First-principles data

reaction HOF(g) + e⁻ → OH⁺(g) + F(g) + 2e⁻ / PBE0-D3(BJ)//ωB97X-D3(BJ) (remark: not checked against measurements) / thermochemical threshold energy at 0 K 14.90 eV